Simulation summary

When V_O near the m-ZrO2(001)/a-SiO2 interface (0.8 Å into monoclinic ZrO2 from interface 2, site bonded to 2 Zr) is calculated with HISS (remark: one site in one model; the same calculation in HSE06 missed its lab check), the effective electron correlation energy, U_eff, of the defect in charge state +1 is 0.68 eV, the effective electron correlation energy, U_eff, of the defect in charge state 0 is 0.74 eV and the effective electron correlation energy, U_eff, of the defect in charge state -1 is 0.65 eV.
When a missing Ge atom close to the HfO2/Ge(001) heterointerface (HfO2/Ge(001) interface 1 at the upper face of the Ge, 7.5 Å deep in Ge, site with Ge coordination number 4) is calculated with HISS (remark: one site in one model; includes a wider rearrangement of the stack; a nearby site is lower; a lower state of another sort isn't counted; not converged with the cell's size; the same calculation in HSE06 missed its lab check), the effective electron correlation energy, U_eff, of the defect in charge state 0 is 0.46 eV.
When gallium on the silicon site near the interface of Si3N4 on polar-face Al0.25Ga0.75N (amorphous Si3N4 on Al0.25Ga0.75N(0001) (metal polarity), interface 1, 5.6 Å into the Si3N4, N coordination 4) is calculated with r²SCAN (remark: one site in one model; includes a wider rearrangement of the stack; involves a charge at which the stack's own anions bond to each other; the same calculation in HSE06 missed its lab check), the effective electron correlation energy, U_eff, of the defect in charge state 0 is 0.30 eV.
We ran HSE06 on near-interfacial O_i defect in an a-Al2O3/a-InGaZnO4 stack (site 3.0 Å into a-InGaZnO4 as measured from interface 2, bonding partners 1 In + 1 O + 1 Zn and 1 Al + 2 In + 1 Zn in charge states 0 and -2, respectively) (remark: one site in one model; includes a wider rearrangement of the stack; not converged with the cell's size; its depth differs with its charge; this method missed its lab check) and found that its effective electron correlation energy, U_eff, of the defect in charge state -1 is -0.74 eV.
We ran HSE06 on V_O defect in the interface region of a-La2O3 on a-HfO2 (at a depth of 2.2 Å in amorphous HfO2 from interface 2, 4-fold coordinated by Hf) (remark: one site in one model; this method missed its lab check) and found that its effective electron correlation energy, U_eff, of the defect in charge state 0 is 0.86 eV and its effective electron correlation energy, U_eff, of the defect in charge state -1 is 0.00 eV.
When molecular O2 at an interstitial site in a-In-Zn-O (In:Zn atomic ratio 1:1) (averaged over void-adjacent sites) is calculated with HISS (remark: a learned potential made the glass; not checked against measurements, and a related check on crystals missed), the defect correlation energy U_eff is 0.25 eV.
We ran HISS on O interstitial in amorphous In-Ga-Zn-O (In:Ga:Zn = 2:1:1) (site hosting a peroxide anion at net defect charge 0, cation–O distances 2.05 Å (Ga), 2.49 and 2.60 Å (both In) for one atom, 2.15 and 2.21 Å (both In) for the other) (remark: a learned potential made the glass; not checked against measurements, and a related check on crystals missed; a single hole may be bound too weakly; one site in one model; includes a lasting rearrangement of the glass; a lower form of another sort isn't counted) and found that its defect correlation energy U_eff is -1.86 eV.
We ran HSE06 on interstitial H near the interface of orthorhombic HfO2(100) on amorphous SiO2 (0.7 Å into the amorphous SiO2 from interface 1, bonded to 1 O at charge +1, bonded to 1 Si at charge -1) (remark: one site in one model; this method missed its lab check) and found that its effective electron correlation energy, U_eff, of the defect in charge state 0 is -6.29 eV.
When an O-vacancy defect close to the Al2O3 (amorphous)/ZnO(11-20) heterointerface (at a depth of 2.1 Å in amorphous Al2O3 from interface 1, 3-fold coordinated by Al) is calculated with TASK (remark: one site in one model; not converged with the cell's size; a charge may be bound only by the small cell; a lower structure may be missing; the same calculation in HSE06 missed its lab check), the effective electron correlation energy, U_eff, of the defect in charge state +1 is -1.49 eV.
We ran TASK on near-interfacial Ga_i defect in an a-Al2O3/a-InGa3Zn2O8 stack (site in a-Al2O3 at 5.2 Å from interface no. 2, coordinated by 4 O in the +3 state and by 1 O in the +1 state) (remark: one site in one model; the same calculation in HSE06 missed its lab check) and found that its effective electron correlation energy, U_eff, of the defect in charge state +2 is -0.15 eV.
When N substituting for O near the a-HfO2/a-InGaZn4O7 interface (layer: amorphous HfO2, distance from interface 2: 2.8 Å, bonded atoms: 3 Hf + 1 Zn) is calculated with r²SCAN (remark: one site in one model; includes a wider rearrangement of the stack; not converged with the cell's size; the same calculation in HSE06 missed its lab check), the effective electron correlation energy, U_eff, of the defect in charge state +4 is -0.01 eV, the effective electron correlation energy, U_eff, of the defect in charge state +3 is -0.43 eV, the effective electron correlation energy, U_eff, of the defect in charge state +2 is 0.34 eV, the effective electron correlation energy, U_eff, of the defect in charge state +1 is 0.34 eV and the effective electron correlation energy, U_eff, of the defect in charge state 0 is -0.37 eV.
When gallium vacancy near the heterointerface of pseudomorphic Al0.5Ga0.5N grown on GaN(0001) (1.0 Å into GaN from interface 1, Ga-face GaN (0001) / Al0.5Ga0.5N, 4-fold N coordination) is calculated with r²SCAN (remark: one site in one model; the defect moves or rebonds away from this site; a broken-symmetry spin state; the same calculation in HSE06 missed its lab check), the effective electron correlation energy, U_eff, of the defect in charge state +1 is 0.17 eV.